Relaxed structures from a DFT study of Mn on Sc's site in ScAl7N8 (Cm)

They can include metastable forms and reference structures, such as a clean host or a free molecule. Learned potentials proposed many of the starting structures, and made any amorphous part.

A periodic cell (Al28MnN32Sc3, charge -2, net moment 4 μB), relaxed in HSE06:
64
Lattice="-5.0116 6.3218 5.4805 5.0116 6.3218 -5.4805 -5.0257 6.3218 -5.484" pbc="T T T"
Al 0.005 11.08 -8.269
N -0.621 9.496 -7.44
Al -2.506 9.484 -7.341
Al -2.443 12.645 -7.295
N -0.53 12.641 -7.259
Al -2.515 15.797 -7.313
Mn -4.916 6.524 -5.596
Al -0.025 6.317 -5.468
N 1.903 6.321 -5.467
Al -4.959 9.305 -5.517
N -2.972 9.507 -5.47
Sc -0.04 9.485 -5.495
N 2.023 9.47 -5.492
N -2.956 12.647 -5.466
N -3.032 15.794 -5.458
Al -4.997 15.86 -5.455
Al -2.486 7.872 -4.565
N -0.586 7.821 -4.493
Al 2.532 7.889 -4.536
N -5.585 10.919 -4.53
Al -2.457 11.081 -4.524
N -0.57 11.145 -4.487
Al -2.448 14.208 -4.512
N -5.582 14.309 -4.533
N -5.589 17.343 -4.527
N -5.682 7.987 -4.407
Al -5.006 11.013 -2.755
Al -4.999 14.247 -2.759
N -3.099 4.741 -2.729
Al 0.02 4.775 -2.747
N 1.939 4.768 -2.729
Al -5.011 7.905 -2.726
N -3.089 7.915 -2.731
Al 0.017 7.887 -2.732
N 1.916 7.882 -2.701
N -3.103 11.036 -2.729
Al 0.023 11.085 -2.707
N -3.096 14.24 -2.719
N -0.691 12.583 -1.961
N -0.568 3.228 -1.857
Al -2.518 6.322 -1.851
N -0.632 6.331 -1.931
N -5.641 9.477 -1.889
N -5.541 12.638 -1.865
Al -2.457 3.176 -1.834
Al -2.442 9.483 -1.834
N -0.528 9.473 -1.829
Al -2.521 12.632 -1.819
Al -7.468 12.651 -1.825
N -3.011 6.312 0.017
Sc -0.003 6.288 -0.001
Sc -5.009 9.47 0.04
N -2.943 9.492 -0.01
N -7.862 12.624 -0.009
Al -4.974 6.329 0.071
Al -2.443 4.69 0.937
Al -2.442 7.925 0.927
Al -7.501 11.083 0.936
Al -2.413 11.09 0.916
N -5.572 7.815 1.045
N -5.604 11.145 0.982
N -3.031 7.896 2.721
N -3.066 4.743 2.752
Al -4.959 7.858 2.915

A periodic cell (Al28MnN32Sc3, charge -4, net moment 2 μB), relaxed in HSE06 with forces of up to 0.13 eV/Å left:
64
Lattice="-5.0116 6.3218 5.4805 5.0116 6.3218 -5.4805 -5.0257 6.3218 -5.484" pbc="T T T"
Al 0.002 11.085 -8.25
N -0.609 9.523 -7.39
Al -2.488 9.497 -7.334
Al -2.43 12.643 -7.282
N -0.519 12.643 -7.235
Al -0.128 6.321 -5.466
Al -4.943 9.27 -5.526
N 2.04 9.441 -5.511
N -2.961 9.516 -5.456
Sc -5.015 12.643 -5.486
N -2.941 12.643 -5.456
N -2.96 15.771 -5.456
Al -4.943 16.016 -5.526
N -2.76 6.321 -5.39
N 1.806 6.322 -5.438
Sc -0.023 9.51 -5.441
Al 2.567 7.853 -4.558
N -5.551 10.915 -4.585
N -5.551 14.371 -4.585
N -0.589 7.842 -4.473
N -5.637 7.912 -4.471
Al -2.484 7.896 -4.53
Al -2.429 11.094 -4.483
Al -2.429 14.193 -4.484
N -5.638 17.375 -4.471
N -0.536 11.163 -4.411
Al -5.01 7.879 -2.769
Al -5.073 11.011 -2.776
Al -5.073 14.276 -2.776
N -3.097 4.729 -2.713
Al 0.024 4.752 -2.729
N 1.931 4.777 -2.701
N -3.097 7.914 -2.713
Al 0.024 7.892 -2.729
N 1.932 7.865 -2.701
N -3.176 11.027 -2.738
N -3.176 14.26 -2.738
Al 0.108 11.18 -2.497
N -0.564 3.202 -1.853
Al -2.509 6.321 -1.857
N -0.624 6.322 -1.933
N -5.621 9.442 -1.91
N -0.565 9.441 -1.853
Al -7.5 9.468 -1.854
N -5.583 12.644 -1.882
N -0.937 12.643 -1.945
Al -2.456 3.141 -1.844
Al -2.456 9.502 -1.844
Al -7.65 12.643 -1.813
Al -2.697 12.643 -1.801
N -2.987 6.321 0.008
Sc -5.034 9.454 0.039
N -2.971 9.524 -0.031
Al -4.954 6.322 0.11
Al -2.402 4.666 0.887
Al -2.402 7.977 0.887
Al -2.444 11.112 0.922
Al -7.496 11.068 0.951
N -5.601 11.122 1.007
N -5.548 7.803 1.07
N -2.953 4.666 2.653
N -2.952 7.977 2.653
Al -4.904 7.784 2.983
Mn -4.727 6.321 5.072

A periodic cell (Al28MnN32Sc3, charge -3, net moment 3 μB), relaxed in HSE06 with forces of up to 0.13 eV/Å left:
64
Lattice="-5.0116 6.3218 5.4805 5.0116 6.3218 -5.4805 -5.0257 6.3218 -5.484" pbc="T T T"
Al 0.022 11.087 -8.278
N -0.606 9.494 -7.474
Al -2.488 9.499 -7.358
N -0.527 12.642 -7.265
Al -2.444 12.655 -7.299
Al -2.511 15.788 -7.325
Al -4.922 9.234 -5.5
Sc -0.159 9.489 -5.485
N 1.927 9.484 -5.508
N -2.876 9.569 -5.498
Sc -5.025 12.595 -5.481
N -2.954 12.66 -5.465
N -3.029 15.773 -5.463
Al -4.991 15.872 -5.453
Mn -4.774 6.661 -5.423
Al -2.631 7.828 -4.59
N -0.637 7.803 -4.484
Al 2.396 7.891 -4.548
N -5.579 10.895 -4.538
Al -2.437 11.11 -4.519
N -0.558 11.182 -4.453
Al -2.435 14.208 -4.514
N -5.574 14.31 -4.542
N -5.576 17.364 -4.533
N -5.863 8 -4.402
Al -4.991 7.89 -2.805
Al -4.991 11.006 -2.768
Al -4.976 14.245 -2.769
N -3.083 4.744 -2.739
Al 0.028 4.758 -2.738
N 1.947 4.779 -2.739
N -3.059 7.932 -2.655
Al -0.027 7.888 -2.729
N 1.865 7.881 -2.685
N -3.084 11.047 -2.724
Al 0.032 11.116 -2.676
N -3.076 14.239 -2.722
N -0.63 6.313 -1.924
N -5.632 9.467 -1.911
Al -7.447 12.624 -1.872
N -5.527 12.635 -1.905
N -0.652 12.612 -1.888
Al -2.471 3.176 -1.818
N -0.574 3.217 -1.843
Al -2.512 6.325 -1.842
Al -2.427 9.495 -1.817
N -0.523 9.492 -1.819
Al -2.491 12.64 -1.795
N -7.76 12.526 -0.087
N -3.002 6.309 0.025
Sc -4.989 9.458 0.018
N -2.924 9.505 0.008
Al -5.112 12.626 0.004
N -3.168 12.63 0.001
Al -4.961 6.332 0.067
Al -2.451 4.661 0.919
Al -2.431 7.928 0.925
Al -7.477 11.046 0.923
Al -2.404 11.118 0.909
N -5.56 7.817 1.046
N -5.586 11.106 0.994
N -3.061 4.726 2.726
N -3.024 7.897 2.718
Al -4.95 7.859 2.933

A periodic cell (Al28MnN32Sc3, charge +3, net moment 1 μB), relaxed in HSE06 with forces of up to 0.20 eV/Å left:
64
Lattice="-5.0116 6.3218 5.4805 5.0116 6.3218 -5.4805 -5.0257 6.3218 -5.484" pbc="T T T"
Al 0.05 11.084 -8.199
N -0.623 9.524 -7.45
Al -2.446 12.643 -7.38
Al -2.508 9.5 -7.347
N -0.527 12.643 -7.266
Al -2.508 15.787 -7.347
Mn -4.99 6.321 -5.476
Al -0.01 6.321 -5.471
N 1.91 6.321 -5.47
Al -4.963 9.473 -5.512
N -3.033 9.486 -5.477
Sc -0.028 9.493 -5.49
N 2.06 9.458 -5.469
N -2.862 12.643 -5.477
Al -4.963 15.814 -5.512
N -3.033 15.8 -5.477
N -5.534 7.792 -4.614
Al 2.504 7.873 -4.574
N -5.534 17.495 -4.614
N -0.642 7.808 -4.526
Al -2.509 7.917 -4.522
N -5.572 10.926 -4.51
Al -2.479 11.023 -4.485
Al -2.479 14.264 -4.485
N -5.572 14.36 -4.51
N -0.59 11.183 -4.447
Al 0.019 4.768 -2.761
N 1.948 4.762 -2.76
Al 0.019 7.875 -2.761
N 1.948 7.881 -2.76
N -3.078 4.732 -2.72
Al -4.962 7.881 -2.719
N -3.078 7.91 -2.72
Al -4.995 11.031 -2.729
Al 0.056 11.046 -2.692
N -3.069 11.063 -2.697
N -3.069 14.224 -2.697
Al -4.995 14.255 -2.729
N -5.634 9.44 -1.969
N -0.588 6.321 -1.915
Al -7.493 12.643 -1.882
Al -2.439 3.163 -1.811
N -0.522 3.172 -1.833
Al -2.482 6.321 -1.84
Al -2.439 9.48 -1.811
N -0.522 9.471 -1.833
N -5.587 12.643 -1.832
Al -2.551 12.643 -1.79
N -0.545 12.643 -1.689
N -2.973 6.321 0.027
Sc -0.037 6.322 0.014
Sc -5.04 9.471 -0.01
N -2.951 9.506 0.011
N -8.198 12.643 -0.006
Al -4.954 6.321 0.054
Al -2.447 4.7 0.944
Al -2.447 7.942 0.944
Al -2.507 11.091 0.906
N -5.602 7.782 1.034
Al -7.521 11.047 0.959
N -5.654 11.157 0.955
N -3.069 4.743 2.75
Al -4.956 7.918 2.789
N -3.069 7.9 2.75

A periodic cell (Al28MnN32Sc3, charge +4, net moment 4 μB), relaxed in HSE06 with forces of up to 0.11 eV/Å left:
64
Lattice="-5.0116 6.3218 5.4805 5.0116 6.3218 -5.4805 -5.0257 6.3218 -5.484" pbc="T T T"
Al 0.064 11.137 -8.247
N -0.649 9.496 -7.592
Al -2.576 9.497 -7.365
Al -2.576 15.79 -7.366
Al -2.477 12.643 -7.296
N -0.533 12.643 -7.273
N -3.166 6.322 -5.479
N 1.921 6.321 -5.466
Al -4.929 9.436 -5.511
N -2.999 9.493 -5.485
Sc -0.063 9.484 -5.52
N 2.021 9.453 -5.476
N -3.024 12.643 -5.464
N -2.999 15.794 -5.485
Al -4.929 15.85 -5.511
Al 0.015 6.321 -5.442
N -5.528 7.781 -4.632
Al 2.499 7.872 -4.567
N -5.528 17.506 -4.632
N -0.623 7.818 -4.518
Al -2.493 7.923 -4.516
Al -2.462 11.095 -4.528
N -0.563 11.156 -4.463
Al -2.462 14.191 -4.528
N -5.614 10.84 -4.421
N -5.614 14.446 -4.422
N 1.952 4.766 -2.755
Al -4.947 7.828 -2.767
N 1.952 7.877 -2.755
N -3.075 4.732 -2.717
Al 0.03 4.774 -2.745
N -3.075 7.911 -2.717
Al 0.03 7.868 -2.745
Al 0.044 11.038 -2.704
Al -4.909 11.103 -2.695
N -3.026 11.074 -2.699
Al -4.909 14.184 -2.696
N -3.026 14.212 -2.699
N -5.66 9.469 -2.112
N -0.587 6.321 -1.886
Al -7.495 12.643 -1.876
Al -2.427 3.165 -1.81
N -0.511 3.181 -1.813
Al -2.478 6.322 -1.829
Al -2.426 9.478 -1.81
N -0.511 9.462 -1.813
N -5.575 12.643 -1.807
Al -2.508 12.643 -1.771
N -0.527 12.643 -1.699
N -2.956 6.321 0.041
Sc -5.075 9.48 -0.04
N -2.99 9.511 0.005
Mn -9.979 12.643 -0.019
Al -4.944 6.322 0.054
Sc -0.066 6.321 0.055
Al -2.513 11.093 0.914
Al -2.514 4.686 0.962
N -5.574 7.809 1.017
Al -2.514 7.957 0.962
Al -7.505 11.041 0.965
N -5.634 11.146 0.963
N -3.089 4.753 2.766
Al -4.968 7.927 2.777
N -3.089 7.89 2.766

A periodic cell (Al28MnN32Sc3, charge -3, net moment 5 μB), relaxed in HSE06 with forces of up to 0.20 eV/Å left:
64
Lattice="-5.0116 6.3218 5.4805 5.0116 6.3218 -5.4805 -5.0257 6.3218 -5.484" pbc="T T T"
Al 0.007 11.064 -8.272
N -0.609 9.463 -7.467
Al -2.491 9.475 -7.346
Al -2.432 12.643 -7.306
N -0.519 12.644 -7.281
N -2.871 6.303 -5.465
N 1.903 6.32 -5.468
Al -4.973 9.294 -5.523
N -2.967 9.504 -5.469
Sc -0.066 9.466 -5.515
N 1.992 9.457 -5.493
N -2.888 12.646 -5.495
N -3.022 15.797 -5.459
Al -4.998 15.873 -5.461
Al -0.03 6.32 -5.444
Sc -4.995 12.609 -5.366
Al -2.486 7.872 -4.553
N -5.639 10.843 -4.559
N -5.638 14.383 -4.556
N -0.588 7.822 -4.467
Al 2.528 7.89 -4.537
Al -2.449 11.09 -4.525
N -0.557 11.136 -4.499
Al -2.441 14.196 -4.513
N -5.591 17.359 -4.535
N -5.687 7.97 -4.408
Al -4.978 11.107 -2.82
Al -4.971 14.154 -2.819
N -3.096 4.742 -2.722
Al 0.024 4.785 -2.719
N 1.949 4.761 -2.734
Al -5.006 7.923 -2.731
N -3.083 7.912 -2.721
Al 0.022 7.879 -2.705
N 1.924 7.887 -2.703
N -3.066 11.021 -2.723
Al 0.021 11.079 -2.717
N -3.06 14.251 -2.713
N -0.686 12.583 -1.975
N -0.572 3.223 -1.862
N -0.622 6.333 -1.911
N -5.627 9.512 -1.915
Al -2.461 3.177 -1.825
Al -2.497 6.32 -1.835
Al -7.51 9.486 -1.841
Al -2.441 9.48 -1.825
N -0.526 9.478 -1.828
N -5.578 12.639 -1.788
Al -2.519 12.63 -1.83
Al -7.481 12.654 -1.8
Mn 0.097 0.198 -0.117
N -3.033 6.313 0.018
Sc -5.03 9.49 0.024
N -2.97 9.504 -0.011
Al -4.988 6.327 0.056
Al -2.465 4.681 0.927
Al -2.463 7.933 0.922
Al -7.5 11.084 0.948
Al -2.418 11.089 0.915
N -5.561 7.82 1.034
N -5.606 11.149 1.006
N -3.041 7.892 2.725
N -3.073 4.75 2.755
Al -4.962 7.863 2.908

A periodic cell (Al28MnN32Sc3, charge +4), relaxed in DD-RSH-CAM with forces of up to 0.13 eV/Å left:
64
Lattice="-5.0116 6.3218 5.4805 5.0116 6.3218 -5.4805 -5.0257 6.3218 -5.484" pbc="T T T"
Al 0.064 11.103 -8.144
N -0.616 9.537 -7.459
Al -2.494 9.509 -7.352
Al -2.459 12.643 -7.295
N -0.533 12.643 -7.273
Mn -4.955 6.321 -5.475
Al -0.039 6.322 -5.472
N 1.881 6.321 -5.467
N 2.066 9.441 -5.471
Al -4.928 9.529 -5.54
N -3.021 9.494 -5.481
Sc -0.033 9.5 -5.489
N -2.977 12.643 -5.48
Al -4.928 15.758 -5.54
N -3.021 15.792 -5.481
N -5.485 7.698 -4.676
N -5.485 17.589 -4.676
Al 2.433 7.864 -4.566
N -0.648 7.808 -4.525
Al -2.489 7.989 -4.484
N -5.591 10.902 -4.505
Al -2.465 11.112 -4.52
Al -2.466 14.174 -4.52
N -5.591 14.384 -4.505
N -0.577 11.169 -4.43
Al 0.02 4.787 -2.755
N 1.953 4.766 -2.759
Al 0.02 7.856 -2.755
N 1.953 7.877 -2.759
N -3.083 4.728 -2.718
Al -4.948 7.862 -2.664
N -3.083 7.915 -2.718
Al -4.989 11.014 -2.747
Al 0.083 10.988 -2.724
N -3.059 11.068 -2.703
N -3.059 14.219 -2.703
Al -4.989 14.273 -2.747
N -5.628 9.427 -1.979
Al -7.461 12.643 -1.958
N -0.605 6.321 -1.925
Al -7.505 9.455 -1.872
Al -2.436 3.145 -1.812
N -0.522 3.178 -1.83
Al -2.479 6.321 -1.829
Al -2.437 9.498 -1.812
N -0.523 9.466 -1.83
N -5.583 12.643 -1.838
Al -2.65 12.644 -1.789
N -0.485 12.643 -1.571
N -2.994 6.322 0.028
Sc -0.023 6.322 0.022
Sc -5.045 9.464 -0.009
N -2.945 9.524 0.009
N -8.286 12.643 -0.006
Al -4.951 6.321 0.079
Al -2.449 4.698 0.929
Al -2.449 7.945 0.929
Al -2.579 11.1 0.915
Al -7.5 10.976 0.996
N -5.659 11.157 0.955
N -5.588 7.795 1.051
N -3.062 4.74 2.757
N -3.062 7.903 2.757
Al -4.928 7.977 2.757

A periodic cell (Al28MnN32Sc3, charge +4), relaxed in DD-RSH-CAM with forces of up to 0.19 eV/Å left:
64
Lattice="-5.0116 6.3218 5.4805 5.0116 6.3218 -5.4805 -5.0257 6.3218 -5.484" pbc="T T T"
Al 0.05 11.09 -8.185
N -0.614 9.526 -7.424
Al -2.503 9.505 -7.339
Al -2.461 12.643 -7.287
N -0.536 12.643 -7.285
Al -2.503 15.781 -7.339
N -3.089 6.321 -5.474
Al -0.006 6.321 -5.472
N 1.928 6.322 -5.468
Al -4.932 9.472 -5.525
N -3.014 9.496 -5.475
Sc -0.041 9.501 -5.478
N 2.174 9.468 -5.468
N -3.003 12.643 -5.471
Al -4.932 15.814 -5.525
N -3.014 15.79 -5.475
N -5.547 7.87 -4.58
N -5.547 17.417 -4.58
N -0.614 7.817 -4.527
Al 2.535 7.828 -4.517
Al -2.493 7.927 -4.52
N -5.647 10.88 -4.519
Al -2.476 11.099 -4.532
N -0.578 11.161 -4.454
Al -2.476 14.188 -4.532
N -5.647 14.407 -4.519
Al 0.029 4.779 -2.753
Al 0.029 7.864 -2.753
N -3.077 4.73 -2.722
N 1.947 4.764 -2.746
Al -4.962 7.875 -2.705
N -3.077 7.913 -2.722
N 1.947 7.879 -2.746
Al -5.007 11.014 -2.727
Al 0.054 11.043 -2.709
N -3.087 11.059 -2.717
N -3.087 14.228 -2.717
Al -5.007 14.272 -2.728
Al -2.411 3.16 -1.899
N -0.612 6.321 -1.928
N -5.625 9.439 -1.943
Al -2.411 9.483 -1.899
Al -7.481 12.643 -1.856
N -0.515 3.17 -1.835
Al -2.495 6.321 -1.845
N -0.515 9.473 -1.835
N -5.578 12.643 -1.846
Al -2.581 12.643 -1.813
N -0.584 12.643 -1.793
Al -4.993 6.321 0.042
N -3.028 6.321 0.023
Sc -0.049 6.321 0.001
Sc -5.053 9.464 0.002
N -2.838 9.497 0.012
Mn -10.005 12.643 -0.012
Al -2.501 4.782 0.99
N -5.589 7.804 1.027
Al -2.501 7.861 0.99
Al -7.505 11.037 0.96
N -5.626 11.148 0.953
Al -2.476 11.137 0.963
N -3.074 4.749 2.776
Al -4.957 7.921 2.771
N -3.074 7.894 2.776

A periodic cell (Al28MnN32Sc3, charge +3, net moment 1 μB), relaxed in DD-RSH-CAM with forces of up to 0.16 eV/Å left:
64
Lattice="-5.0116 6.3218 5.4805 5.0116 6.3218 -5.4805 -5.0257 6.3218 -5.484" pbc="T T T"
Al 0.054 11.08 -8.193
N -0.627 9.523 -7.448
Al -2.43 12.643 -7.397
Al -2.508 9.495 -7.349
N -0.526 12.643 -7.269
Mn -5.006 6.321 -5.482
Al -0.011 6.321 -5.468
N 1.92 6.321 -5.464
Al -4.96 9.48 -5.509
N -3.031 9.487 -5.476
Sc -0.03 9.488 -5.492
N 2.053 9.464 -5.47
N -2.843 12.643 -5.476
Al -4.96 15.806 -5.51
N -3.031 15.8 -5.476
N -5.56 7.856 -4.577
Al 2.496 7.884 -4.57
N -5.56 17.43 -4.577
N -0.637 7.808 -4.521
Al -2.504 7.919 -4.516
N -5.573 10.936 -4.514
Al -2.467 11.01 -4.473
N -0.594 11.179 -4.454
Al -2.467 14.277 -4.473
N -5.573 14.351 -4.514
Al 0.017 4.769 -2.758
N 1.942 4.761 -2.755
Al 0.017 7.874 -2.758
N 1.942 7.882 -2.755
N -3.077 4.731 -2.716
Al -4.958 7.885 -2.712
N -3.077 7.912 -2.716
Al -4.999 11.028 -2.733
Al 0.059 11.04 -2.705
N -3.079 11.058 -2.695
N -3.079 14.228 -2.695
Al -4.999 14.259 -2.733
N -5.639 9.442 -1.968
N -0.591 6.321 -1.915
Al -7.52 9.47 -1.868
Al -7.485 12.643 -1.886
Al -2.437 3.163 -1.808
N -0.521 3.172 -1.833
Al -2.483 6.321 -1.841
Al -2.437 9.48 -1.808
N -0.521 9.471 -1.833
N -5.582 12.643 -1.833
Al -2.566 12.643 -1.795
N -0.577 12.643 -1.772
N -2.972 6.321 0.027
Sc -0.035 6.322 0.011
Sc -5.042 9.476 -0.012
N -2.959 9.501 0.01
N -8.135 12.643 -0.006
Al -4.937 6.321 0.059
Al -2.446 4.7 0.943
Al -2.446 7.943 0.943
Al -2.515 11.08 0.911
N -5.606 7.786 1.027
Al -7.516 11.046 0.964
N -5.649 11.156 0.96
N -3.07 4.745 2.747
N -3.07 7.898 2.747
Al -4.952 7.925 2.776

A periodic cell (Al28MnN32Sc3, charge +2, net moment 2 μB), relaxed in DD-RSH-CAM:
64
Lattice="-5.0116 6.3218 5.4805 5.0116 6.3218 -5.4805 -5.0257 6.3218 -5.484" pbc="T T T"
Al 0.05 11.09 -8.19
N -0.622 9.524 -7.449
Al -2.505 9.502 -7.345
Al -2.454 12.643 -7.304
N -0.528 12.643 -7.281
Al -2.505 15.784 -7.345
Mn -4.996 6.321 -5.48
N -3.113 6.322 -5.479
Al -0.001 6.322 -5.466
N 1.929 6.322 -5.469
Al -4.948 9.493 -5.506
N -3.021 9.493 -5.475
Sc -0.029 9.496 -5.486
N 2.057 9.459 -5.475
N -2.97 12.643 -5.481
Al -4.948 15.793 -5.507
N -3.021 15.794 -5.475
N -5.552 7.858 -4.581
Al 2.503 7.882 -4.56
N -5.552 17.428 -4.581
N -0.628 7.807 -4.52
Al -2.495 7.931 -4.516
N -5.595 10.923 -4.504
Al -2.469 11.097 -4.525
Al -2.469 14.19 -4.525
N -5.595 14.364 -4.504
N -0.581 11.167 -4.446
Al 0.022 4.775 -2.752
N 1.946 4.762 -2.752
Al 0.022 7.868 -2.752
N 1.946 7.88 -2.752
N -3.078 4.728 -2.721
Al -4.961 7.875 -2.709
N -3.078 7.914 -2.721
Al -4.991 11.025 -2.741
Al 0.062 11.034 -2.712
N -3.07 11.062 -2.71
N -3.07 14.225 -2.71
Al -4.991 14.261 -2.74
N -5.634 9.441 -1.969
N -0.611 6.322 -1.929
Al -7.478 12.643 -1.882
Al -2.438 3.156 -1.819
N -0.519 3.173 -1.828
Al -2.491 6.321 -1.835
Al -2.439 9.487 -1.818
N -0.519 9.47 -1.828
N -5.576 12.643 -1.829
Al -2.565 12.644 -1.806
N -0.568 12.643 -1.77
N -3.003 6.321 0.025
Sc -0.016 6.322 0.013
Sc -5.04 9.468 -0.005
N -2.954 9.506 0.006
Al -4.961 6.321 0.06
Al -2.455 4.705 0.94
Al -2.455 7.937 0.94
Al -2.509 11.083 0.92
N -5.592 7.797 1.034
Al -7.507 11.034 0.964
N -5.64 11.158 0.96
N -3.065 4.745 2.758
Al -4.949 7.931 2.769
N -3.065 7.898 2.758

A periodic cell (Al28MnN32Sc3, charge +1, net moment 3 μB), relaxed in DD-RSH-CAM with forces of up to 0.13 eV/Å left:
64
Lattice="-5.0116 6.3218 5.4805 5.0116 6.3218 -5.4805 -5.0257 6.3218 -5.484" pbc="T T T"
Al 0.041 11.082 -8.192
N -0.627 9.512 -7.436
Al -2.513 9.493 -7.338
Al -2.45 12.643 -7.298
N -0.53 12.644 -7.28
Al -2.513 15.794 -7.338
N -3.096 6.323 -5.47
Al 0.009 6.322 -5.462
N 1.947 6.322 -5.476
Al -4.965 9.464 -5.489
N -3.032 9.482 -5.472
Sc -0.014 9.48 -5.489
N 2.073 9.452 -5.47
N -2.973 12.643 -5.478
Al -4.965 15.823 -5.492
N -3.033 15.805 -5.472
N -0.628 7.805 -4.513
N -5.546 7.86 -4.525
Al -2.503 7.913 -4.513
Al 2.536 7.878 -4.546
N -5.593 10.926 -4.505
Al -2.466 11.085 -4.536
N -0.579 11.148 -4.484
Al -2.466 14.202 -4.536
N -5.592 14.362 -4.506
N -5.547 17.428 -4.529
N -3.077 4.725 -2.709
Al 0.018 4.768 -2.746
N 1.94 4.762 -2.741
Al -4.97 7.886 -2.711
N -3.076 7.918 -2.708
Al 0.019 7.874 -2.747
N 1.941 7.88 -2.74
Al -4.993 11.027 -2.738
N -3.074 11.059 -2.72
Al 0.039 11.077 -2.727
N -3.073 14.227 -2.72
Al -4.992 14.26 -2.739
N -5.639 9.454 -1.954
N -0.612 6.321 -1.923
Al -7.495 12.643 -1.867
N -0.582 12.64 -1.876
Al -2.433 3.151 -1.818
N -0.518 3.159 -1.831
Al -2.496 6.321 -1.835
Al -2.433 9.492 -1.818
N -0.519 9.482 -1.832
N -5.577 12.644 -1.827
Al -2.501 12.642 -1.832
Al -4.973 6.321 0.048
N -3.007 6.322 0.025
Sc -0.017 6.322 0.016
Sc -5.027 9.484 -0.007
N -2.94 9.512 0.011
Al -2.452 4.707 0.942
Al -2.452 7.936 0.942
Al -2.479 11.087 0.933
N -5.59 7.815 0.997
Al -7.515 11.052 0.967
N -5.639 11.161 0.967
N -3.07 4.744 2.749
N -3.07 7.898 2.75
Al -4.972 7.885 2.754
Mn -5.002 6.324 5.463

A periodic cell (Al28MnN32Sc3, net moment 4 μB), relaxed in DD-RSH-CAM with forces of up to 0.15 eV/Å left:
64
Lattice="-5.0116 6.3218 5.4805 5.0116 6.3218 -5.4805 -5.0257 6.3218 -5.484" pbc="T T T"
Al 0.024 11.052 -8.223
N -0.628 9.489 -7.416
Al -2.515 9.489 -7.333
Al -2.444 12.643 -7.312
N -0.528 12.643 -7.304
Mn -4.982 6.322 -5.482
N -3.068 6.322 -5.479
Al 0.03 6.321 -5.453
N 1.969 6.321 -5.467
Al -4.989 9.479 -5.461
N -3.036 9.49 -5.472
Sc -0.014 9.477 -5.479
N 2.063 9.472 -5.478
N -2.964 12.643 -5.487
Al -4.989 15.808 -5.461
N -3.036 15.797 -5.473
Al 2.579 7.901 -4.55
N -0.622 7.802 -4.508
Al -2.506 7.9 -4.532
N -5.558 7.964 -4.518
N -5.603 10.97 -4.495
Al -2.47 11.084 -4.536
N -0.585 11.151 -4.491
Al -2.47 14.203 -4.536
N -5.603 14.316 -4.495
N -5.558 17.322 -4.518
N -3.08 4.726 -2.718
Al 0.023 4.764 -2.747
N 1.943 4.757 -2.741
Al -4.987 7.912 -2.743
N -3.08 7.917 -2.717
Al 0.023 7.878 -2.747
N 1.943 7.886 -2.741
Al -4.993 11.043 -2.732
N -3.075 11.058 -2.719
Al 0.029 11.082 -2.724
Al -4.994 14.244 -2.732
N -3.075 14.228 -2.719
N -0.619 6.321 -1.935
Al -7.525 9.476 -1.852
N -5.639 9.476 -1.936
N -0.581 12.643 -1.897
Al -2.434 3.158 -1.824
N -0.519 3.166 -1.829
Al -2.506 6.321 -1.842
Al -2.433 9.485 -1.824
N -0.518 9.477 -1.829
Al -7.489 12.643 -1.84
N -5.57 12.643 -1.813
Al -2.484 12.643 -1.826
Al -4.985 6.321 0.032
N -3.024 6.321 0.018
Sc -0.007 6.321 0
Sc -5.025 9.488 0.001
N -2.948 9.493 0.002
Al -2.461 4.718 0.946
Al -2.461 7.925 0.946
Al -7.518 11.065 0.948
Al -2.433 11.063 0.93
N -5.596 7.814 0.989
N -5.634 11.163 0.973
N -3.074 4.749 2.756
Al -4.982 7.882 2.756
N -3.074 7.894 2.756

A periodic cell (Al28MnN32Sc3, charge -1, net moment 5 μB), relaxed in DD-RSH-CAM:
64
Lattice="-5.0116 6.3218 5.4805 5.0116 6.3218 -5.4805 -5.0257 6.3218 -5.484" pbc="T T T"
Al 0.011 11.049 -8.237
N -0.633 9.482 -7.409
Al -2.519 9.483 -7.33
Al -2.442 12.643 -7.308
N -0.53 12.643 -7.296
Al -2.52 15.803 -7.33
Al 0.003 6.321 -5.454
N 1.939 6.321 -5.466
N -3.034 9.485 -5.468
Sc -0.006 9.482 -5.481
N 2.058 9.482 -5.487
N -2.959 12.643 -5.48
N -3.034 15.801 -5.468
Al -4.998 9.457 -5.449
Al -4.998 15.83 -5.45
N -0.584 7.822 -4.493
Al -2.475 7.874 -4.547
Al 2.571 7.899 -4.548
N -5.613 8.006 -4.487
N -5.601 10.977 -4.505
Al -2.466 11.077 -4.533
N -0.583 11.148 -4.497
Al -2.467 14.21 -4.533
N -5.601 14.31 -4.505
N -5.613 17.28 -4.487
Al -5.001 7.916 -2.757
N -3.084 4.729 -2.727
Al 0.026 4.759 -2.737
N 1.934 4.758 -2.722
N -3.084 7.913 -2.728
Al 0.026 7.884 -2.737
N 1.934 7.884 -2.723
Al -4.994 11.039 -2.739
N -3.086 11.046 -2.725
Al 0.018 11.099 -2.716
Al -4.994 14.247 -2.74
N -3.086 14.241 -2.725
N -0.641 12.643 -1.952
N -0.627 6.322 -1.932
N -5.646 9.483 -1.928
Al -2.438 3.164 -1.83
N -0.523 3.164 -1.824
Al -2.515 6.322 -1.849
Al -2.439 9.479 -1.83
N -0.525 9.479 -1.824
Al -7.461 12.644 -1.82
N -5.539 12.643 -1.84
Al -2.495 12.643 -1.825
Al -4.986 6.322 0.033
N -3.025 6.321 0.017
Sc -0.002 6.322 -0.003
Sc -5.018 9.483 -0.001
N -2.954 9.483 -0.006
Mn -9.982 12.643 -0.01
N -7.888 12.643 -0.008
Al -2.459 4.718 0.946
Al -2.459 7.925 0.946
Al -7.487 11.09 0.934
Al -2.44 11.066 0.932
N -5.594 7.817 0.984
N -5.596 11.143 0.988
N -3.077 4.754 2.753
Al -4.994 7.865 2.765
N -3.077 7.89 2.752
